First-principles data

According to HSE06, an Al vacancy near the interface of Si3N4 on polar Al0.25Ga0.75N surfaces (3.2 Å deep in Al0.25Ga0.75N, measured from interface 1 (metal-polar (0001) face of Al0.25Ga0.75N against Si3N4), 4 N neighbours) (remark: one site in one model; shallow levels aren't counted; a nearby site is lower; a lower state of another sort isn't counted; the defect moves or rebonds away from this site; a broken-symmetry spin state) has a stable charge with the Fermi level at the VBM of Al0.25Ga0.75N of 1 e and a stable charge with the Fermi level at the CBM of Al0.25Ga0.75N of -3 e.
According to HSE06, interstitial O near the interface of SiO2 on the polar faces of Al0.25Ga0.75N (0.3 Å into the amorphous SiO2 from interface 2, the N face, (000-1), of Al0.25Ga0.75N against SiO2, bonded to 1 Ga + 1 O + 1 Si at charge +2, bonded to 1 Ga + 1 Si at charge -2) (remark: one site in one model; shallow levels aren't counted; the defect moves or rebonds away from this site; its depth differs with its charge) has a stable charge with the Fermi level at the VBM of Al0.25Ga0.75N of 1 e and a stable charge with the Fermi level at the CBM of Al0.25Ga0.75N of -2 e.